Simulation summary

CoLiCsF$_{4}$ in P4/mmm, #123 by GGA-PBE (remark: not the ground state) → formation energy per atom -2.2 eV/atom
Bi4S3Te3 in C2/m by rVV10 → formation energy per atom -0.3 eV/atom
GaPd$_{2}$La$_{2}$As in Imm2, #44 by optB88-vdW → formation energy per atom -1.0 eV/atom
SiC in P6$_{3}$/mmc, #194 by GGA-PBE (remark: doubtful: it includes the strain energy of another functional's geometry) → formation energy per atom 0.5 eV/atom; vs experiment: SiC (phase not stated): formation enthalpy = -65.3 kJ/mol (298 K)
BiAgAsI in R3m, #160 by r²SCAN+D4 → formation energy per atom -0.2 eV/atom
Al$_{4}$CuCo in P4/mmm, #123 by GGA-PBEsol → formation energy per atom -0.2 eV/atom
ZrTa5C6 in P-3m1 by GGA-PBEsol (remark: doubtful: it includes the strain energy of another functional's geometry) → formation energy per atom -0.7 eV/atom
Li$_{2}$TeO$_{4}$ in Cmcm, #63 by MACE-MPA-0 (machine-learned potential) → formation energy per atom -1.6 eV/atom